{"compound": "one N₂ molecule on free-standing graphene with a hexavacancy formed by removing one six-membered ring", "method": "r2SCAN+rVV10", "remark": "r2SCAN+rVV10 missed its lab check on the few such cases measured; a lower path may be missing; the gas bonds to the opening on its way, and may stay there; the molecule can also react with the sheet", "energy relative to the free gas (at the transition state for passing through) [eV]": 0.38, "barrier to pass through the sheet from its physisorption well [eV]": 0.50}